Task: estimate the ωB97M-V//ωB97X-D3(BJ) result for the gas-phase EI fragmentation AlCl2(OSiH3) + e⁻ → [AlCl(OSiH3)]⁺ + Cl + 2e⁻ (remark: not checked against measurements).
Answer: thermochemical onset at 0 K 12.43 eV

Q: What does r²SCAN-D4//ωB97X-D3(BJ) give for formation of the SH⁺ fragment ion via e⁻ + Nb(SH) → Nb + SH⁺ + 2e⁻ in the gas phase (remark: not checked against measurements)?
A: The thermochemical onset at 0 K is 13.92 eV.

Task: estimate the r²SCAN-D4//ωB97X-D3(BJ) result for the gas-phase dissociative electron attachment e⁻ + Hf(CH2tBu)Cl3 → HfCl3 + CH2tBu⁻ (remark: not checked against measurements).
Answer: thermochemical onset at 0 K 3.11 eV

Task: estimate the r²SCAN-D4//ωB97X-D3(BJ) result for the gas-phase dissociative electron attachment e⁻ + TiH3Cl → TiH2Cl⁻ + H (remark: not checked against measurements).
Answer: thermochemical onset at 0 K 0.92 eV

Q: What does B2GP-PLYP-D3(BJ)//ωB97X-D3(BJ) give for the gas-phase dissociative electron attachment e⁻ + WOCl2 → WOCl⁻ + Cl (remark: not checked against measurements; a ground state's spin is unsure)?
A: The thermochemical onset at 0 K is 2.85 eV.

Q: What does CCSD(T)//ωB97X-D3(BJ) give for the gas-phase ion-pair formation e⁻ + SiMe(OH)3 → SiMe(OH)2⁺ + OH⁻ + e⁻ (remark: not checked against measurements)?
A: The thermochemical onset at 0 K is 10.41 eV.

Task: estimate the ωB97M-V//ωB97X-D3(BJ) result for the gas-phase dissociative electron attachment e⁻ + AlMe(OH)2 → Al(OH)2 + CH3⁻ (remark: not checked against measurements).
Answer: thermochemical onset at 0 K 3.65 eV

Q: What does PBE0-D3(BJ)//ωB97X-D3(BJ) give for the gas-phase dissociative electron attachment e⁻ + SnMe2(NH2) → SnMe2⁻ + NH2 (remark: not checked against measurements)?
A: The thermochemical onset at 0 K is 1.34 eV.